According to r2SCAN+rVV10, tetragonal Cl4 Eu1 Pb1 (space group P4/mmm) has a heat of formation of -2.12 eV per atom. According to r2SCAN, trigonal Be2 La1 Si2 Th1 (space group P-3m1) has a volume of 19.8 Å^3/atom. According to r2SCAN, tetragonal Cu2 Mn1 Si1 (space group I4/mmm) has a heat of formation of -0.08 eV per atom. According to r2SCAN, cubic Nb6 Re1 Rh1 (space group Pm-3) has a heat of formation of -0.25 eV per atom.